Relaxed structures from a DFT study of Mn substituting for Si at the coincidence interface of Si-terminated NiSi2(111) with Ti-terminated TiN(111)

They can include metastable forms and reference structures, such as a clean host or a free molecule. Learned potentials proposed many of the starting structures, and made any amorphous part.

A slab (MnN36Ni35Si69Ti48, net moment 12 μB), relaxed in r2SCAN with the first 45 atoms held:
189
Lattice="9.52 3.2978 0 -7.616 6.5957 0 0 0 36.29" pbc="T T F"
N 3.157 1.159 12.534
N 0.295 1.735 12.628
N 5.086 3.35 12.628
N -3.527 4.989 12.628
N -2.555 2.259 12.672
N 7.907 2.807 12.701
N 2.234 3.922 12.666
N -0.645 4.449 12.701
N -6.39 5.574 12.666
N 4.113 6.116 12.701
N 1.253 6.656 12.745
N -1.605 7.173 12.666
Ti 4.711 1.685 13.67
Ti 1.925 2.243 13.67
Ti -4.781 6.147 13.67
Ti -0.062 0.108 13.814
Ti 3.856 4.473 13.814
Ti -1.939 5.492 13.814
Ti -0.971 2.774 13.925
Ti -3.793 3.373 13.925
Ti 6.619 3.927 13.925
Ti 0.979 4.978 13.91
Ti 2.844 7.257 13.91
Ti -0.063 7.733 13.91
Si 1.121 2.339 15.942
Si 5.196 2.333 15.942
Si -4.462 5.402 15.942
Si 2.997 5.608 15.928
Si -0.526 5.669 15.928
Si 1.288 8.69 15.928
Si -2.555 2.259 15.977
Ni 3.157 1.159 16.403
Ni -0.691 1.114 16.601
Ni -2.496 4.445 16.601
Ni 5.042 4.515 16.601
Ni 1.219 4.474 16.86
Ni 3.159 7.717 16.86
Ni -0.619 7.776 16.86
Si -0.662 3.339 17.449
Si 3.169 3.348 17.356
Si 6.954 3.377 17.449
Si -6.36 6.671 17.356
Si -2.569 6.651 17.356
Si 5.083 6.656 17.449
Si 1.253 6.656 17.575
Ti -0.02 0.059 6.503
Ti 4.748 1.711 6.5
Ti 1.884 2.261 6.5
Ti -0.971 2.808 6.503
Ti -3.823 3.355 6.503
Ti 6.649 3.91 6.503
Ti 3.792 4.461 6.503
Ti 0.934 5.008 6.506
Ti -1.917 5.554 6.503
Ti -4.776 6.102 6.5
Ti 2.839 7.203 6.506
Ti -0.014 7.756 6.506
N 1.567 0.608 7.652
N -1.289 1.157 7.664
N 6.33 2.256 7.66
N 3.476 2.811 7.652
N 0.62 3.358 7.66
N -2.235 3.905 7.663
N -5.095 4.458 7.66
N 5.379 5.01 7.664
N 2.523 5.561 7.663
N -0.33 6.102 7.663
N -3.187 6.652 7.652
N 1.566 8.302 7.663
Ti 3.157 1.159 8.859
Ti 0.298 1.712 8.882
Ti -2.555 2.258 8.896
Ti 7.915 2.805 8.893
Ti 5.066 3.358 8.882
Ti 2.209 3.914 8.882
Ti -0.648 4.456 8.893
Ti -3.508 5.002 8.882
Ti -6.37 5.556 8.882
Ti 4.108 6.109 8.893
Ti 1.253 6.655 8.902
Ti -1.599 7.199 8.882
N 4.754 1.71 10.137
N 1.881 2.267 10.137
N -4.78 6.096 10.137
N -0.036 0.053 10.159
N -0.97 2.806 10.169
N -3.822 3.358 10.169
N 6.646 3.91 10.169
N 3.796 4.478 10.159
N 0.943 5.013 10.172
N -1.904 5.542 10.159
N 2.831 7.208 10.172
N -0.014 7.745 10.172
Ti 1.559 0.603 11.381
Ti 6.359 2.259 11.44
Ti 3.474 2.821 11.381
Ti 0.604 3.381 11.44
Ti -5.107 4.432 11.44
Ti -3.178 6.648 11.381
Ti -1.287 1.155 11.452
Ti -2.234 3.908 11.452
Ti 5.375 5.009 11.452
Ti 2.515 5.564 11.475
Ti -0.323 6.109 11.475
Ti 1.568 8.294 11.475
Si 3.16 1.16 18.838
Si -0.653 1.152 18.948
Si -2.547 4.459 18.948
Si 5.061 4.467 18.945
Si 1.254 4.461 19.094
Si -0.642 7.75 19.096
Si 3.148 7.752 19.094
Ni 3.196 3.336 19.732
Ni -2.59 6.641 19.743
Ni -6.354 6.694 19.741
Ni -0.673 3.334 19.789
Ni 6.958 3.388 19.789
Ni 5.088 6.653 19.782
Ni 1.253 6.646 19.901
Si 5.067 2.242 20.549
Si 1.273 2.272 20.534
Si -2.561 2.261 20.585
Si -0.677 5.543 20.565
Si 3.182 5.538 20.562
Si -4.471 5.562 20.55
Si 1.259 8.875 20.552
Si -0.66 3.345 22.119
Si 3.187 3.348 22.081
Si 6.964 3.372 22.119
Si -6.355 6.678 22.089
Si -2.571 6.65 22.093
Si 5.071 6.663 22.113
Si 1.254 6.644 22.178
Ni 5.077 2.246 22.89
Ni -2.57 2.267 22.911
Ni 1.278 2.283 22.862
Ni -0.676 5.544 22.896
Ni 3.179 5.541 22.893
Ni -4.473 5.563 22.891
Ni 1.26 8.861 22.87
Si -0.641 1.172 23.625
Si 3.16 1.166 23.68
Si 5.068 4.444 23.695
Si -2.575 4.459 23.698
Si 1.253 4.462 23.678
Si -0.642 7.749 23.68
Si 3.154 7.753 23.677
Si -2.562 2.26 25.237
Si 1.262 2.269 25.209
Si 5.073 2.258 25.235
Si -0.662 5.545 25.242
Si -4.468 5.565 25.236
Si 3.165 5.55 25.233
Si 1.259 8.855 25.217
Ni -0.642 1.166 25.876
Ni 3.16 1.163 26.003
Ni 5.058 4.442 26.018
Ni -2.565 4.462 26.02
Ni 1.248 4.467 26.002
Ni -0.645 7.752 26.003
Ni 3.164 7.752 26.002
Si -0.654 3.323 26.822
Si 3.141 3.355 26.796
Si 7.005 3.377 26.821
Si 5.066 6.641 26.797
Si -6.394 6.676 26.82
Si -2.555 6.66 26.795
Si 1.258 6.668 26.794
Mn -0.649 1.159 28.353
Si 3.177 1.156 28.378
Si 5.028 4.425 28.382
Si -2.567 4.474 28.386
Si 1.246 4.496 28.376
Si -0.66 7.736 28.378
Si 3.196 7.737 28.376
Ni 6.883 3.3 29.111
Ni 3.113 3.355 29.08
Ni -0.657 3.456 29.112
Ni -6.274 6.607 29.109
Ni 5.08 6.615 29.081
Ni -2.555 6.657 29.079
Ni 1.274 6.689 29.078
Si -2.531 2.234 29.691
Si 1.22 2.246 29.692
Si 1.26 8.884 29.688
Si 5.013 2.248 29.805
Si -4.427 5.52 29.806
Si -0.639 5.602 29.802
Si 3.155 5.554 29.785

A slab (MnN36Ni35Si69Ti48, net moment 7.3 μB), relaxed in r2SCAN with the first 45 atoms held:
189
Lattice="9.52 3.2978 0 -7.616 6.5957 0 0 0 36.29" pbc="T T F"
N 3.157 1.159 12.534
N 0.295 1.735 12.628
N 5.086 3.35 12.628
N -3.527 4.989 12.628
N -2.555 2.259 12.672
N 7.907 2.807 12.701
N 2.234 3.922 12.666
N -0.645 4.449 12.701
N -6.39 5.574 12.666
N 4.113 6.116 12.701
N 1.253 6.656 12.745
N -1.605 7.173 12.666
Ti 4.711 1.685 13.67
Ti 1.925 2.243 13.67
Ti -4.781 6.147 13.67
Ti -0.062 0.108 13.814
Ti 3.856 4.473 13.814
Ti -1.939 5.492 13.814
Ti -0.971 2.774 13.925
Ti -3.793 3.373 13.925
Ti 6.619 3.927 13.925
Ti 0.979 4.978 13.91
Ti 2.844 7.257 13.91
Ti -0.063 7.733 13.91
Si 1.121 2.339 15.942
Si 5.196 2.333 15.942
Si -4.462 5.402 15.942
Si 2.997 5.608 15.928
Si -0.526 5.669 15.928
Si 1.288 8.69 15.928
Si -2.555 2.259 15.977
Ni 3.157 1.159 16.403
Ni -0.691 1.114 16.601
Ni -2.496 4.445 16.601
Ni 5.042 4.515 16.601
Ni 1.219 4.474 16.86
Ni 3.159 7.717 16.86
Ni -0.619 7.776 16.86
Si -0.662 3.339 17.449
Si 3.169 3.348 17.356
Si 6.954 3.377 17.449
Si -6.36 6.671 17.356
Si -2.569 6.651 17.356
Si 5.083 6.656 17.449
Si 1.253 6.656 17.575
Ti -0.021 0.06 6.503
Ti 4.747 1.712 6.5
Ti 1.883 2.262 6.5
Ti -0.972 2.809 6.503
Ti -3.823 3.356 6.503
Ti 6.648 3.911 6.503
Ti 3.792 4.462 6.503
Ti 0.933 5.009 6.506
Ti -1.917 5.555 6.503
Ti -4.777 6.103 6.5
Ti 2.839 7.204 6.506
Ti -0.014 7.757 6.506
N 1.566 0.609 7.652
N -1.29 1.158 7.664
N 6.33 2.257 7.66
N 3.475 2.812 7.652
N 0.62 3.359 7.66
N -2.235 3.905 7.663
N -5.096 4.459 7.66
N 5.378 5.011 7.663
N 2.523 5.562 7.662
N -0.33 6.103 7.663
N -3.187 6.653 7.652
N 1.566 8.303 7.663
Ti 3.157 1.159 8.859
Ti 0.298 1.713 8.882
Ti -2.555 2.259 8.896
Ti 7.915 2.806 8.893
Ti 5.065 3.359 8.881
Ti 2.208 3.914 8.882
Ti -0.648 4.457 8.893
Ti -3.509 5.003 8.881
Ti -6.371 5.557 8.882
Ti 4.107 6.109 8.893
Ti 1.253 6.656 8.902
Ti -1.599 7.199 8.882
N 4.754 1.711 10.138
N 1.881 2.267 10.137
N -4.78 6.096 10.138
N -0.037 0.053 10.159
N -0.97 2.806 10.169
N -3.822 3.358 10.169
N 6.646 3.91 10.169
N 3.795 4.478 10.159
N 0.943 5.013 10.172
N -1.904 5.543 10.159
N 2.83 7.209 10.172
N -0.015 7.746 10.172
Ti 1.559 0.603 11.382
Ti 6.358 2.259 11.44
Ti 3.474 2.821 11.381
Ti 0.604 3.381 11.44
Ti -5.107 4.433 11.44
Ti -3.178 6.649 11.382
Ti -1.287 1.155 11.452
Ti -2.234 3.908 11.452
Ti 5.375 5.009 11.452
Ti 2.515 5.564 11.475
Ti -0.324 6.109 11.475
Ti 1.568 8.294 11.475
Si 3.161 1.158 18.838
Si -0.653 1.151 18.946
Si -2.547 4.462 18.946
Si 5.064 4.467 18.944
Si 1.254 4.465 19.093
Si 3.149 7.747 19.093
Si -0.641 7.751 19.096
Ni 3.199 3.335 19.728
Ni -2.591 6.643 19.746
Ni -6.356 6.689 19.739
Ni -0.676 3.334 19.786
Ni 6.961 3.388 19.794
Ni 5.092 6.651 19.784
Ni 1.253 6.648 19.907
Si 5.069 2.244 20.55
Si 1.272 2.27 20.508
Si -4.472 5.559 20.549
Si -2.559 2.26 20.593
Si -0.679 5.544 20.564
Si 3.184 5.537 20.559
Si 1.26 8.875 20.559
Si -0.665 3.346 22.113
Si 3.192 3.35 22.074
Si 6.965 3.371 22.125
Si -2.57 6.65 22.096
Si -6.355 6.672 22.082
Si 5.077 6.66 22.117
Si 1.252 6.651 22.184
Ni 1.279 2.282 22.821
Ni 5.077 2.248 22.889
Ni -2.563 2.263 22.927
Ni -0.678 5.542 22.892
Ni 3.181 5.541 22.885
Ni -4.474 5.56 22.888
Ni 1.261 8.867 22.885
Si -0.63 1.176 23.633
Si 3.161 1.166 23.669
Si 5.069 4.443 23.696
Si -2.576 4.462 23.699
Si 1.253 4.462 23.663
Si -0.645 7.748 23.681
Si 3.153 7.75 23.677
Si 1.259 2.265 25.112
Si 5.088 2.271 25.247
Si -0.671 5.538 25.248
Si 3.167 5.541 25.227
Si -4.487 5.572 25.24
Si 1.254 8.866 25.242
Si -2.541 2.26 25.26
Ni -0.631 1.169 25.884
Ni 3.182 1.156 25.971
Ni -2.586 4.471 26.012
Ni 1.244 4.488 25.966
Ni 5.076 4.46 26.012
Ni -0.649 7.749 25.993
Ni 3.156 7.732 25.993
Si -0.723 3.316 26.816
Si 3.212 3.397 26.779
Si 7.044 3.398 26.842
Si -6.434 6.618 26.812
Si 5.059 6.649 26.794
Si -2.561 6.663 26.794
Si 1.248 6.661 26.792
Mn 1.309 2.296 27.447
Si 3.215 1.14 28.41
Si -2.542 4.448 28.383
Si 5.021 4.431 28.392
Si 1.259 4.538 28.4
Si -0.654 7.749 28.366
Si 3.198 7.766 28.372
Ni 3.097 3.347 29.107
Ni 6.874 3.309 29.084
Ni -0.614 3.426 29.08
Ni -2.527 6.625 29.083
Ni 5.094 6.619 29.076
Ni -6.283 6.654 29.077
Ni 1.283 6.741 29.076
Si -2.419 2.176 29.554
Si 1.253 9.028 29.552
Si 1.144 2.196 29.812
Si 5.014 2.246 29.796
Si -4.443 5.533 29.79
Si -0.603 5.582 29.788
Si 3.153 5.562 29.788
